Calculated properties

NiIr2O6 in P321, (21-31) surface by r2SCAN → surface energy 1.75 J/m²
HoO₄Pa in I4₁/amd, No. 141 by r2SCAN → formation energy -4.05 eV per atom